DFT results

MgCdZnSe3 (space group P63mc) by DFT (PBEsol) => elastic Debye temperature 217.2 K
Sn₄RuP₄ (space group P1) by PET-OMat-S (machine-learned potential) => elastic Debye temperature 334.9 K
Sr₃SiS (space group Imma) by MACE-MPA-0 (machine-learned potential) => elastic Debye temperature 165.7 K
Zr₂TaGe₂ (space group P4/mbm) by DFT (PBEsol) => elastic Debye temperature 412.4 K
LaYPS (space group R3m) by DFT (PBEsol) => elastic Debye temperature 370.1 K
Pt₃Cu₂In (space group Cmmm) by DFT (PBEsol) => elastic Debye temperature 276.7 K
BaIrPtS4O2 (space group C2) by SevenNet-0 (machine-learned potential) => elastic Debye temperature 126.6 K
TaNb₂Si₆ (space group C222) by r2SCAN meta-GGA => elastic Debye temperature 636.5 K
Ca₂CuGe₂ (space group C2/m) by r2SCAN meta-GGA => elastic Debye temperature 371.9 K
Pt5PdCo2Ni4 (space group Imm2) by EAM (force field) => elastic Debye temperature 280.3 K
Zr₄N₅ (space group C2/m) by DFT (PBEsol) => elastic Debye temperature 630.5 K
ScHfRuIr (space group Imm2) by r2SCAN meta-GGA => elastic Debye temperature 360.1 K
Mg₃DyY₂ZnSi₂ (space group Amm2) by PET-OMat-S (machine-learned potential) => elastic Debye temperature 367.0 K
Li₉MgCo₂O₃ (space group P3̄m1) by PET-OMat-S (machine-learned potential) => elastic Debye temperature 466.7 K
NaLi2MoO3F3 (space group R3) by vdW-DF3-opt1 => elastic Debye temperature 450.3 K
KSrSb (space group P6₃/mmc) by DFT (PBEsol) => elastic Debye temperature 212.9 K